When LiMnO2 (Fddd) (-2.25% biaxial strain in the (001) plane, other dimensions held) is calculated with GGA-PBEsol (remark: doubtful), the effective mass of electrons is 1.62 m0.
We ran GGA-PBE on CsLiZnF4 (P4/mmm) (at 8 GPa) and found that its effective mass of electrons is 0.55 m0.
When trigonal BaSr2MgGe2O8 (#164) (biaxial ε_∥ = -3%, (0001) plane) is calculated with GLLB-SC, the effective mass of electrons is 0.47 m0.
When SrMg2Bi2 (P-3m1) is calculated with SCAN, the effective mass of electrons is 0.05 m0.